Calculated properties

orthorhombic BeIn2SnAs2P2 [Fmm2], (010) surface plane
functional: DFT-r2SCAN
γ_surf: 0.71 J m⁻²

Li2Pd2H3 [Cmmm], (100) surface
functional: DFT-r2SCAN
remark: perhaps lowered by a distortion
γ_surf: 0.78 J m⁻²

Pt6Si5 [P21/m], (21-3) surface
functional: DFT-r2SCAN
γ_surf: 1.58 J m⁻²

orthorhombic ordered In0.25Ga0.75Se [Pnma], (001) surface plane
functional: r2SCAN+rVV10
γ_surf: 0.46 J m⁻²

NbCuGa2 [P4/mmm], (111) surface
functional: DFT-r2SCAN
γ_surf: 1.63 J m⁻²

rhombohedral SrBiFeTiO6 [R3], (10-14) surface plane
functional: r2SCAN+U
γ_surf: 1.15 J m⁻²

orthorhombic Sn3SbTe2 [Immm], (010) surface plane
functional: r2SCAN+rVV10
γ_surf: 0.42 J m⁻²

Sc3MgC [Pm-3m], (211) surface
functional: DFT (LDA)
γ_surf: 1.71 J m⁻²

Be4AlPSe4 [Cmc21], (100) surface
functional: DFT-r2SCAN
γ_surf: 0.42 J m⁻²

Cd3Te2S [P31m], (11-20) surface
functional: DFT-r2SCAN
γ_surf: 0.26 J m⁻²

cubic Ga4ON3 [P-43m], (331) surface plane
functional: DFT-r2SCAN
γ_surf: 0.83 J m⁻²

rhombohedral Ti4SiC3 [R-3m], (0001) surface plane
functional: DFT-r2SCAN
γ_surf: 2.75 J m⁻²